We ran B2GP-PLYP-D3(BJ)//ωB97X-D3(BJ) on the gas-phase dissociative electron attachment e⁻ + SiFClBr2 → SiFBr2⁻ + Cl (remark: not checked against measurements) and found that its thermochemical threshold at 0 K is 1.70 eV.
We ran LAK on r2SCAN geometries on a Zn atom (bonded to 4 O at 1.94 to 2.08 Å) in amorphous InGaZnO_x (In/Ga/Zn molar ratio 1/4/1) (quenched structure 2, no defects) (remark: such values missed their lab check; a learned potential made the glass) and found that its C_Q (e²qQ/h) of ⁶⁷Zn is 18.2 MHz.
When Cu3Sn [P63/mmc, hexagonal] (crystal structure from r2SCAN) is calculated with r2SCAN+SOC, the a-axis ρ₀λ figure of merit in the constant-mean-free-path approximation is 10.0 ×10⁻¹⁶ Ω m², the c-axis ρ₀λ figure of merit in the constant-mean-free-path approximation is 9.86 ×10⁻¹⁶ Ω m² and the ρ0λ from the directionally averaged conductivity in the constant-mean-free-path approximation is 9.96 ×10⁻¹⁶ Ω m².
We ran LAK on r2SCAN geometries on an In atom (bonded to 5 O at 2.05 to 2.23 Å) in amorphous In-Zn oxide (In:Zn = 2:1) (defect-free, quenched sample 2) (remark: such values missed their lab check, which had only other elements; a learned potential made the glass; the sign means little, as η is near 1) and found that its ¹¹⁵In quadrupolar coupling constant C_Q is -137 MHz.
We ran binary-encounter-Bethe (BEB) theory on Hartree-Fock orbitals with an ωB97M-V threshold on gaseous Re(O)Me (name: methyloxorhenium) (remark: not checked against measurements; Hartree-Fock's electronic state may differ from DFT's) and found that its peak electron-impact total ionization cross section (TICS) is 9.31 Å² and its electron kinetic energy at the ionisation cross-section peak (E_peak) is 77 eV.
When a surface Ti atom (bonded to 5 N, and to C of the adsorbate; 0.1 Å below the adsorbate-free surface's top heavy atom; one of 2 alike) beside the adsorbed product of the step RuCp2 → Ru(C5H5)* + C5H5* on clean (100) surface of TiN (0.86 nm⁻² coverage) is calculated with r2SCAN ΔSCF on r2SCAN+rVV10 geometries (remark: its lab check passed, but had no case like this; its calibration, in a metal, may not carry over; the product may have lower forms), the Fermi-referenced Ti 2p3/2 XPS binding energy calibrated to a single measured peak is 454.92 eV.
We ran ωB97M-V//ωB97X-D3(BJ) on gaseous BFBr⁻ (anion of: bromofluoroboron) and found that its 2S+1 (ground state) is 1.
We ran rev-vdW-DF2//r2SCAN+rVV10 on tetrakis(tert-butoxo)hafnium adsorbed on a full inhibitor layer of aniline (bound by aniline + OH* → C6H6N* + H2O; 4.2 per nm²), less one molecule per cell, on amorphous HfO2 with 6.7 OH per nm² (1.19 nm² cell) (remark: not checked against measurements; crowded by its periodic images; one patch of a glass that a learned potential made) and found that its adsorption energy of the intact molecule, negative when bound is -0.90 eV.
We ran r2SCAN on CoSi2 (cobalt disilicide) [Fm-3m, cubic] (CaF2-type, under pure shear stress on (111) along [-1-12]) (remark: past the first instability in r2SCAN) and found that its shear stress based on instantaneous area at a shear strain γ of 14% is 6.38 GPa, its shear stress based on instantaneous area at a shear strain γ of 17.5% is 7.56 GPa, its shear stress based on instantaneous area at a shear strain γ of 21% is 9.52 GPa, its shear stress based on instantaneous area at a shear strain γ of 24.5% is 11.8 GPa, its shear stress based on instantaneous area at a shear strain γ of 28% is 14.2 GPa and its shear stress based on instantaneous area at a shear strain γ of 31.5% is 17.3 GPa.
We ran r2SCAN on HSE06 geometries on the vacancy–germanium complex (V_O–Ge_Si) in alpha-quartz silicon(IV) oxide (charge -1, spin 1/2, about C1 symmetry, nucleus: Si with 4 O at 1.57 to 1.63 Å, 3.27 Å from the atom with the most spin) (remark: a lower, rearranged state exists) and found that its Voronoi spin population of the atom is 0.011 electrons.
We ran r2SCAN+rVV10 on r2SCAN geometries on interstitial Zn in amorphous BN with sp²-hybridized bonding (q = +1, midgap Fermi level, mean over the most stable site in each supercell) (remark: not checked against measurements; the glass is a bond-switching model; the glass settled further in some cells) and found that its E_sol vs. bulk Zn is 0.86 eV and its solution energy referenced to the isolated Zn atom is -0.83 eV.
When the CuO⁻ + O dissociation channel of electron attachment to an isolated CuO2 molecule is calculated with ωB97M-V//ωB97X-D3(BJ) (remark: not checked against measurements; unsure, as CCSD(T) disagrees; the double hybrid and the other functionals disagree; a ground state's spin is unsure), the thermochemical threshold at 0 K is 1.15 eV.
When the gas-phase dissociative electron attachment e⁻ + Se(SiH3) → Se + SiH3⁻ is calculated with ωB97M-V//ωB97X-D3(BJ) (remark: not checked against measurements), the thermochemical threshold at 0 K is 1.74 eV.
When the gas-phase dissociation Ga(MeCp)Me2⁻ → GaMe2⁻ + MeCp is calculated with ωB97M-V//ωB97X-D3(BJ) (remark: not checked against measurements), the ΔE of dissociation at 0 K is 1.99 eV.
We ran r2SCAN on interstitial molecular N2 in amorphous indium gallium oxide (In:Ga = 2:1) (charge 0, as an N2 molecule, with N bonded to no metal, and N bonded to In at 2.48 Å) (remark: a learned potential made the glass) and found that its bond length d(N-N) is 1.103 Å, its largest harmonic vibrational wavenumber with only the defect atoms free to move is 2282 cm⁻¹ and its Bader charge averaged over those N atoms is -0.08 e.
When SiBr2Cl2 adsorbed on Si-terminated hexagonal MoSi2(10-11) is calculated with rev-vdW-DF2, the ΔZPVE on adsorption is 0.02 eV, the net atoms-in-molecules (AIM) charge of the adsorbate is -0.03 e, the ΔWF on adsorption, 1.07 nm² per adsorbate is -0.14 eV and the highest harmonic wavenumber of the adsorbate is 582 cm⁻¹.
We ran LDA + Kubo-Greenwood on PBEsol geometries on Si randomly substituted for Ni in NiSi2 (nickel disilicide) [Fm-3m, cubic] (36% of Ni sites, equivalent to 12.1 per 100 total lattice sites, no thermal vibrations, isotropic average) (remark: not checked against measurements; the lattice partly rebuilt itself on relaxing; a cell changed shape, which a film might not allow) and found that its electrical resistivity in the T → 0 limit is 108 micro-ohm cm and its residual resistivity per unit defect concentration is 8.9 μΩ cm per % of sites.
We ran r2SCAN+SOC + Boltzmann transport on alpha-ThSi2-type LaSi2 [I41/amd] (remark: the same calculation in r2SCAN missed its lab check) and found that its λa at 295 K, electron mean free path from (ρλ)_a/ρph,a is 6.20 nm, its electron mean free path λ along c at 295 K, from the ρλ product and the phonon-limited resistivity is 6.36 nm, its current-weighted electron MFP along a at 295 K is 6.92 nm and its electron mean free path along [001], weighted by contribution to the current, at 295 K is 6.86 nm.
We ran LAK with a full core hole on r2SCAN geometries on an O atom (neighbours Ga at 1.97 Å (which has 5 O), In at 2.10 Å (5 O), In at 2.29 Å (5 O), In at 2.33 Å (5 O)) in amorphous In-Ga oxide (In:Ga = 1:1) (defect-free, quenched sample 1, rearranged to a lower form, 1 eV broadening, energy scale calibrated to ZnO's measured peak) (remark: such values missed their lab check; a learned potential made the glass) and found that its oxygen K-edge photoabsorption onset (defined by σ reaching 0.25 Mb) is 531.70 eV, its absorption-weighted mean photon energy ⟨E⟩ at the O K edge from 528 to 548 eV is 538.35 eV, its position of the 1st of 4 absorption peaks at the O K edge is 532.9 eV, its O K-edge absorption peak energy (2nd of 4 peaks) is 534.9 eV, its position of the 3rd of 4 oxygen K-edge X-ray absorption peaks is 537.0 eV and its energy of the 4th of 4 peaks in the oxygen K-edge X-ray absorption spectrum is 539.5 eV.
When the reaction Si-H* + PH3 → Si-PH2* + H2 on Si(100)-(2×1):H with one H per dimer atom (1.18 nm² surface unit cell) is calculated with r2SCAN+rVV10 (remark: this method missed its lab check on barriers), the Ea from the adsorbed state is 2.12 eV and the apparent activation energy relative to the separated reactants is 1.92 eV.
We ran PBEsol on a (110) superlattice of rutile TiO2 and GeO2 (1 and 3 cation planes in turn, stress-free, space group Pmm2, the ideal rutile cell's axes a ≤ b) (remark: not checked against measurements) and found that its lattice parameter along the a axis is 4.479 Å, its b-axis lattice constant is 4.479 Å, its unit cell parameter c is 2.892 Å and its V/f.u. is 29.01 Å3.
We ran HSE06 + one-dimensional multiphonon theory on a substitutional oxygen impurity at the nitrogen site in β-trisilicon tetranitride (N site type: 3 × Si at mean 1.73 Å, spin polarization 1 μB at q = 0 and 0 μB at q = -1) (remark: one charge is never the lowest (negative U); such values missed their lab check badly, and real capture can be far faster) and found that its direct NMP electron capture cross section, 300 K, charge state 0 is 3.6e-17 cm², its direct NMP electron capture cross section, 150 K, charge state 0 is 3.4e-17 cm², its direct NMP electron capture cross section, 450 K, charge state 0 is 4.4e-17 cm², its direct multiphonon electron capture coefficient at 300 K for the defect in charge state 0 is 5e-10 cm³/s and its Eσ for electron capture near 300 K, initial charge state q = 0 is 0.01 eV.
We ran r2SCAN+rVV10 on Hf0.5Zr0.5O2 in the tetragonal P42/nmc structure with Ba replacing 3.12% of the cations, charge-balanced by vacancies on 1.56% of the O sites (epitaxial constraint: polar phase (111), biaxial strain -2%, orientation of lowest energy for this phase, 1 SQS, Zr16Hf15BaO63) (remark: the tetragonal cell is distorted, and is tetragonal only on average) and found that its average Born effective charge of Ba is 2.79 e, its average Born effective charge of Hf is 5.20 e, its average Born effective charge of Zr is 5.32 e and its average Born effective charge of O is -2.63 e.
We ran binary-encounter-Bethe (BEB) theory on Hartree-Fock orbitals with an ωB97M-V threshold on gaseous Zr(OiPr) (name: isopropoxozirconium) (remark: not checked against measurements; Hartree-Fock's electronic state may differ from DFT's) and found that its peak electron-impact total ionization cross section (TICS) is 15.0 Å² and its electron kinetic energy at the ionisation cross-section peak (E_peak) is 66 eV.